Ag3Be6O6(BO3) [P-62m] by HSE06 hybrid DFT => calculated energy gap 3.2 eV
Mg2As2O7 [P21/c] by r2SCAN meta-GGA => ρ_calc 4.13 g/cm^3, energy relative to competing phases 26 meV per atom, cohesive energy 4.66 eV/atom [experiment: Mg2As2O7 (thortveitite type, C2/m): density 3.982 g/cm³ (directly measured density)]
TaTeSe [P-3m1] by DFT (PBEsol) => cell volume per atom 24 Å3/atom
Ba3H2Si2O6 [P3] by HSE06 hybrid DFT => calculated energy gap 5.2 eV
Rb4Ba4TiNb2WO15(O2) [P1] by HSE06 hybrid DFT => calculated energy gap 4.9 eV
La2CuTe [R-3m] by r2SCAN meta-GGA (remark: the magnetic order is undecided) => maximum on-site magnetic moment 0.16 μ_B, saturation magnetisation μ_0M_s 0.00 T, magnitude of the spin polarisation P at the Fermi energy 0.00 %, min(E_non-FM) − E_FM -1 meV per magnetic atom
UCo2B2 [I4/mmm] by DFT (PBEsol) => ρ_calc 11.72 g/cm^3, energy relative to competing phases 70 meV per atom, total DOS at the Fermi energy 0.85 per eV per atom
vaterite LuBO3 [C2/c] by DD-r2SCANH with spin-orbit coupling => calculated energy gap 8.9 eV